Computed values

Within SCAN, Pd substituting for Co in CoSi2 in R-3m (under -1% of biaxial strain in the (111) plane, 1 in 8) is found to have a density of states within about 0.4 eV of the Fermi level of 0.293 states/eV per atom. an orthorhombic MgZn4SeTe4(1 0 0) slab in Imm2, No. 44 (4.4 Å film) was studied in PBEsol, where its electron affinity equals 3.29 eV.